With r2SCAN+rVV10, we obtain for CaScAu2(111) surface (space group Fm-3m) a surface energy of 1.11 J/m².
With DFT-r2SCAN, we obtain for the (001) surface of CaLaRh2Ge2 (space group P4/nmm) a surface energy of 0.51 J/m².
With r2SCAN+rVV10, we obtain for ThCr2Si2-type SrPd2Sb2(001) surface a surface energy of 0.94 J/m².
Calculations on ScOF(011) surface (space group Fddd) with DFT-r2SCAN yield a surface energy of 0.90 J/m².